## BaP₁₀ (#36)
r²SCAN with spin–orbit coupling results
valence spin splitting: 2 meV
conduction spin splitting: 3 meV